Simulation summary

formula; symmetry; observed; functional; calculated minimum vertical band gap [eV]
PbFCl-type bismuthyl bromide; -; smallest direct gap 3.0 eV (293 K, optical absorption); HSEsol; 3.372
SnCdS2; C2, no. 5; -; B1WC; 1.831
In3AlN4; R3m, no. 160; -; HISS; 1.928
Sc2ZnSiO6; R3, no. 146; -; DD-r²SCANH; 6.970